Calculated properties

NiCoPt6 (P4mm, #99); SevenNet-l3i5 (machine-learned potential) (remark: not the ground state); Debye temperature from elastic constants 284.3 K
rhombohedral LaAlO3; PET-OMat-S (machine-learned potential); Debye temperature from elastic constants 628.0 K
B1 AlP; PET-OMAD-S (machine-learned potential); Debye temperature from elastic constants 522.8 K; vs experiment: AlP (F-43m): Debye temperature 687 K (300 K)
In4Ga2P3As3 (Cm, #8); PET-MAD-S 1.6 (machine-learned potential); Debye temperature from elastic constants 290.8 K
InGa2P3 (P6_3mc, #186); PBE; Debye temperature from elastic constants 364.7 K
TlAlSSe (P4/mmm, #123); PBE; Debye temperature from elastic constants 187.0 K
GaP (P63/mmc); MACE-MPA-0 (machine-learned potential); Debye temperature from elastic constants 319.3 K; vs experiment: GaP (zincblende, F-43m): Debye temperature 445 K
AlCu2InO4 (P2/m, #10); PBE; Debye temperature from elastic constants 444.1 K
InGaAsSb (Pmm2, #25); PET-OMAD-S (machine-learned potential); Debye temperature from elastic constants 228.6 K
Zn2SeTe (P-4m2); Stillinger-Weber (force field); Debye temperature from elastic constants 272.3 K
Ge3Si (P-4m2, #115); PBE; Debye temperature from elastic constants 390.0 K
W3Ta3PtAg (Pmmm); PBEsol; Debye temperature from elastic constants 273.3 K